[HISS] amorphous InGaZnO4 (quenching rate = 270 K/ps) with one O atom replaced by N, oxygen position formerly bound to two zinc atoms at 2.00 and 2.00 Å, indium at 2.09 Å and gallium at 2.26 Å (remark: a learned potential made the glass; not checked against measurements, and a related check on crystals missed; one site in one model; includes a lasting rearrangement of the glass): transition level below conduction band (+1/-1) = 0.80 eV, transition level above valence band (+1/-1) = 2.36 eV